First-principles data

Task: estimate the DFT (r2SCAN) result for LiHg3 [P6_3/mmc].
Answer: volume 21.5 Å³/atom

Task: estimate the hybrid DFT (HSE06) result for Na2Zn(CO3)2 [R-3m].
Answer: computed band gap 4.69 eV

Q: What does isotropic Eliashberg theory in PBEsol give for CaBeGe [P-6m2]?
A: The superconducting temperature by isotropic Eliashberg theory is 0.4 K.

Q: What does DFT (r2SCAN) give for Ba2LaNbO6 [C2/m]?
A: The density is 6.18 g/cm³, the energy above competing phases is -17 meV/atom and the cohesive energy is 6.43 eV/atom.